Simulation summary

Within PBEsol+D3(BJ), ordered HgTe0.25Se0.75 (P-43m, cubic) is found to have a ΔH_mix relative to HgTe (F-43m) and HgSe (F-43m) of 7.564 meV/atom. ordered HgTe0.5Se0.5 (P-4m2, tetragonal) was studied in Stillinger-Weber (force field), where its ΔH_mix relative to HgTe (F-43m) and HgSe (F-43m) equals 8.210 meV/atom.